DFT results

With r2SCAN+rVV10 with HSE06 band edges, we obtain for I-42m Cu2ZnGeS4(001) on R-3m GeSb2Te4(0001) a valence offset (film less substrate) of -0.325 eV and a conduction offset (film less substrate) of 1.11 eV.
Calculations on P63mc PbI2(0001) [4H polytype] on P42/mnm MgF2(100) with r2SCAN+rVV10 with HSE06 band edges yield a valence offset (film less substrate) of 5.14 eV and a conduction offset (film less substrate) of -2.29 eV.
Calculations on a HfS2 (0001) [P-3m1]/HfO2 (111) [Fm-3m] junction with r2SCAN+rVV10 with HSE06 band edges yield a valence offset (film less substrate) of 0.542 eV and a conduction offset (film less substrate) of -3.04 eV.
Calculations on an As2S3 (010) [P21/c]/InP (110) [F-43m] junction with r2SCAN+rVV10 with HSE06 band edges yield a valence offset (film less substrate) of -1.02 eV and a conduction offset (film less substrate) of 0.304 eV.